Computed values

YGaH6 [R-3m], +2% biaxial strain in the (0001) plane by SCAN+rVV10 -> mean atomic volume 8.7 Å^3/atom
O2Si [Cc], biaxially strained by +1.6% in the (010) plane by PBEsol -> theoretical electronic band gap 5.56 eV [observed: unstrained O2Si (quartz, P3121): band gap 9.0 eV (approximate)]
Ta2AgCu intermetallic [P4mm] by PET-MAD-S 1.6 (machine-learned potential) (remark: doubtful: the cell is unstable against strain in DFT) -> stiffness matrix element C11 173.6 GPa, stiffness matrix element C12 176.8 GPa, stiffness matrix element C13 104.3 GPa, stiffness matrix element C33 239.0 GPa, stiffness matrix element C44 68.59 GPa
BaPdO3 [C2/m] by WC -> theoretical direct band gap 1.540 eV